DFT results

Compound & Symmetry & Theory & Remark & Formation energy [eV/atom] \\
\hline
Hf$_3$Mo$_2$C$_3$N$_2$ & I4/mmm, no. 139 & HSE06 hybrid DFT & - & -0.85 \\
kesterite Cu$_2$CdGeSe$_4$ & - & r2SCAN meta-GGA & - & -0.41 \\
TaV3Pd4 & P-1 & SG4 & doubtful: it includes the strain energy of another functional's geometry & -0.22 \\
TiCu$_2$Al & P4/mmm, no. 123 & DFT (PBEsol) & - & -0.21 \\
Cr$_2$ZrTi$_2$CN$_4$ & Imm2, no. 44 & DFT (PBEsol) & - & -1.19 \\
CaCuO$_2$ & Pmmn, no. 59 & optB88-vdW & doubtful: it relaxed to a cell whose proportions differ from the given one's by over 8% & -1.97 \\
RbKSc$_2$Sb$_2$O & I4mm, no. 107 & HSE06 hybrid DFT & doubtful: it includes the strain energy of another functional's geometry & -1.48 \\
HfZrTiWS8 & P2/m & DFT-LDA & doubtful: it includes the strain energy of another functional's geometry & -1.34 \\